First-principles data

| Compound | Space group | Case | Method | Remark | Result |
|---|---|---|---|---|---|
| (110) RhRuSnY surface | #216 | 4.6 Å film | DFT-LDA | doubtful | mean density of states in a window of roughly ±0.2 eV centred on E_F 0.803 states/eV per atom |
| Al3Fe2Mn | - | (101) film, about 8 Å thick ({310} on the underlying cubic axes), with In for the outermost Al | GGA-PBEsol | - | mean density of states in a window of roughly ±0.2 eV centred on E_F 1.073 states/eV per atom; largest single-site spin moment (m_max) 2.796 μB |
| (101) CuRh5 surface | #123 | 10.4 Å film | rev-vdW-DF2 | - | mean density of states in a window of roughly ±0.2 eV centred on E_F 1.455 states/eV per atom |
| (10-10) InPd4Sc2Y surface | #166 | 5.4 Å film | DFT-LDA | - | mean density of states in a window of roughly ±0.2 eV centred on E_F 0.688 states/eV per atom |